{"compound": "BeB2C2", "space_group": "Pmc21", "method": "AFQMC on cohesion (with the RPA's size correction)", "E_coh (AFQMC) [eV atom⁻¹]": 6.25, "ratio of the correlation contribution to the total cohesive energy [%]": 25}
{"compound": "LiSiBO4", "space_group": "I-4", "method": "AFQMC on cohesion (with the RPA's size correction)", "E_coh (AFQMC) [eV atom⁻¹]": 6.18, "ratio of the correlation contribution to the total cohesive energy [%]": 29}
{"compound": "BaCuNbS4", "space_group": "I-4", "method": "AFQMC on cohesion (with the RPA's size correction)", "E_coh (AFQMC) [eV atom⁻¹]": 4.86, "ratio of the correlation contribution to the total cohesive energy [%]": 45}
{"compound": "Cs2HgS2", "space_group": "C2/m", "method": "AFQMC on cohesion (with the RPA's size correction)", "E_coh (AFQMC) [eV atom⁻¹]": 2.62, "ratio of the correlation contribution to the total cohesive energy [%]": 42}
{"compound": "K2NiF4-type Sr2ZrO4", "method": "AFQMC on cohesion (with the RPA's size correction)", "E_coh (AFQMC) [eV atom⁻¹]": 6.31, "ratio of the correlation contribution to the total cohesive energy [%]": 32}
{"compound": "CsAgMoS4", "space_group": "I-4", "method": "AFQMC on cohesion (with the RPA's size correction)", "E_coh (AFQMC) [eV atom⁻¹]": 3.90, "ratio of the correlation contribution to the total cohesive energy [%]": 62}
{"compound": "LiBeP", "space_group": "P4/nmm, tetragonal", "method": "AFQMC on cohesion (with the RPA's size correction)", "E_coh (AFQMC) [eV atom⁻¹]": 3.58, "ratio of the correlation contribution to the total cohesive energy [%]": 37}
{"compound": "NaLiS", "space_group": "P4/nmm, tetragonal", "method": "AFQMC on cohesion (with the RPA's size correction)", "E_coh (AFQMC) [eV atom⁻¹]": 3.34, "ratio of the correlation contribution to the total cohesive energy [%]": 31}
{"compound": "BaCuTeF", "space_group": "P4/nmm, tetragonal", "method": "AFQMC on cohesion (with the RPA's size correction)", "E_coh (AFQMC) [eV atom⁻¹]": 4.31, "ratio of the correlation contribution to the total cohesive energy [%]": 35}
{"compound": "MgHgSeS", "space_group": "R3m, rhombohedral", "method": "AFQMC on cohesion (with the RPA's size correction)", "E_coh (AFQMC) [eV atom⁻¹]": 2.86, "ratio of the correlation contribution to the total cohesive energy [%]": 40}
{"compound": "GeSi", "space_group": "Pmma, orthorhombic", "method": "AFQMC on cohesion (with the RPA's size correction)", "E_coh (AFQMC) [eV atom⁻¹]": 4.40, "ratio of the correlation contribution to the total cohesive energy [%]": 41}
{"compound": "KLiO2", "space_group": "Cmme, orthorhombic", "method": "AFQMC on cohesion (with the RPA's size correction)", "E_coh (AFQMC) [eV atom⁻¹]": 3.38, "ratio of the correlation contribution to the total cohesive energy [%]": 51}
{"compound": "BeMoSiO6", "space_group": "P1, triclinic", "method": "AFQMC on cohesion (with the RPA's size correction)", "E_coh (AFQMC) [eV atom⁻¹]": 5.90, "ratio of the correlation contribution to the total cohesive energy [%]": 42}
{"compound": "wurtzite InP", "space_group": "P63mc, hexagonal", "method": "AFQMC on cohesion (with the RPA's size correction)", "E_coh (AFQMC) [eV atom⁻¹]": 3.40, "ratio of the correlation contribution to the total cohesive energy [%]": 48, "measured": "InP (F-43m): cohesive energy 155 kcal/mol (four-coordinate structure)"}
{"compound": "Ca2C3", "space_group": "C2/m", "method": "AFQMC on cohesion (with the RPA's size correction)", "E_coh (AFQMC) [eV atom⁻¹]": 5.43, "ratio of the correlation contribution to the total cohesive energy [%]": 33}
{"compound": "BeGeN2", "space_group": "Pna21, orthorhombic", "method": "AFQMC on cohesion (with the RPA's size correction)", "E_coh (AFQMC) [eV atom⁻¹]": 5.11, "ratio of the correlation contribution to the total cohesive energy [%]": 40}
{"compound": "NaBe4N3", "space_group": "Cmcm, orthorhombic", "method": "AFQMC on cohesion (with the RPA's size correction)", "E_coh (AFQMC) [eV atom⁻¹]": 4.77, "ratio of the correlation contribution to the total cohesive energy [%]": 31}
{"compound": "defect chalcopyrite ZnGa2Te4", "space_group": "I-4", "method": "AFQMC on cohesion (with the RPA's size correction)", "E_coh (AFQMC) [eV atom⁻¹]": 2.86, "ratio of the correlation contribution to the total cohesive energy [%]": 49}
{"compound": "Se2S", "space_group": "C2, monoclinic", "method": "AFQMC on cohesion (with the RPA's size correction)", "E_coh (AFQMC) [eV atom⁻¹]": 2.70, "ratio of the correlation contribution to the total cohesive energy [%]": 75}
{"compound": "LiSc2O2N", "space_group": "P-3m1, trigonal", "method": "AFQMC on cohesion (with the RPA's size correction)", "E_coh (AFQMC) [eV atom⁻¹]": 6.14, "ratio of the correlation contribution to the total cohesive energy [%]": 34}
{"compound": "chalcopyrite-type NaPN2", "method": "AFQMC on cohesion (with the RPA's size correction)", "E_coh (AFQMC) [eV atom⁻¹]": 4.34, "ratio of the correlation contribution to the total cohesive energy [%]": 48}
{"compound": "Be4SiO3N2", "space_group": "I-4m2, tetragonal", "method": "AFQMC on cohesion (with the RPA's size correction)", "E_coh (AFQMC) [eV atom⁻¹]": 6.02, "ratio of the correlation contribution to the total cohesive energy [%]": 27}
{"compound": "LiAsN2", "space_group": "I-42d", "method": "AFQMC on cohesion (with the RPA's size correction)", "E_coh (AFQMC) [eV atom⁻¹]": 3.86, "ratio of the correlation contribution to the total cohesive energy [%]": 57}
{"compound": "CsBiTe2", "space_group": "R-3m, rhombohedral", "method": "AFQMC on cohesion (with the RPA's size correction)", "E_coh (AFQMC) [eV atom⁻¹]": 2.71, "ratio of the correlation contribution to the total cohesive energy [%]": 65}
{"compound": "MgCN2", "space_group": "R-3m, rhombohedral", "method": "AFQMC on cohesion (with the RPA's size correction)", "E_coh (AFQMC) [eV atom⁻¹]": 5.40, "ratio of the correlation contribution to the total cohesive energy [%]": 38}
{"compound": "Li3C2Br", "space_group": "Cm, monoclinic", "method": "AFQMC on cohesion (with the RPA's size correction)", "E_coh (AFQMC) [eV atom⁻¹]": 4.19, "ratio of the correlation contribution to the total cohesive energy [%]": 28}
{"compound": "Al3BC3", "space_group": "P63/mmc", "method": "AFQMC on cohesion (with the RPA's size correction)", "E_coh (AFQMC) [eV atom⁻¹]": 5.76, "ratio of the correlation contribution to the total cohesive energy [%]": 28}
{"compound": "NaCa2CuS3", "space_group": "R3m", "method": "AFQMC on cohesion (with the RPA's size correction)", "E_coh (AFQMC) [eV atom⁻¹]": 4.17, "ratio of the correlation contribution to the total cohesive energy [%]": 32}
{"compound": "LiCuMgSiS4", "space_group": "I-4", "method": "AFQMC on cohesion (with the RPA's size correction)", "E_coh (AFQMC) [eV atom⁻¹]": 4.10, "ratio of the correlation contribution to the total cohesive energy [%]": 37}
{"compound": "LiZrON", "space_group": "Cmcm", "method": "AFQMC on cohesion (with the RPA's size correction)", "E_coh (AFQMC) [eV atom⁻¹]": 6.19, "ratio of the correlation contribution to the total cohesive energy [%]": 36}
{"compound": "BaMgO2", "space_group": "P3121, trigonal", "method": "AFQMC on cohesion (with the RPA's size correction)", "E_coh (AFQMC) [eV atom⁻¹]": 5.08, "ratio of the correlation contribution to the total cohesive energy [%]": 35}
{"compound": "chalcopyrite MgSiN2", "method": "AFQMC on cohesion (with the RPA's size correction)", "E_coh (AFQMC) [eV atom⁻¹]": 5.33, "ratio of the correlation contribution to the total cohesive energy [%]": 37}